Calculated properties

RPBE on r2SCAN+rVV10 geometries predicts that one Mn atom on free-standing monolayer h-BN with a single B vacancy, at 2% biaxial tension (remark: the same calculation in r2SCAN+rVV10 missed its lab check) has an energy relative to an adatom on the pristine sheet at its deepest site of -7.67 eV and an energy difference between the penetration transition state and an adatom on the pristine sheet, positive if the transition state is higher of -7.11 eV.

RPBE-D3(0) on r2SCAN+rVV10 geometries gives one S atom on free-standing graphene with a single C vacancy (remark: r2SCAN+rVV10 missed the one such barrier measured; partly strain, at r2SCAN+rVV10's lattice constant) a transmission transition-state energy referenced to the adsorbed atom on the undefected layer of -3.30 eV.